Computed values

Y6C3Te2 [C2/m, #12]; Meep, on r2SCAN; wire-grid extinction ratio at 365 nm 18.4 dB; wire-grid transmittance at 365 nm 69 %
BaLa2O2 [I4/mmm]; Meep, on r2SCAN; wire-grid extinction ratio at 365 nm 3.8 dB; wire-grid transmittance at 365 nm 58 %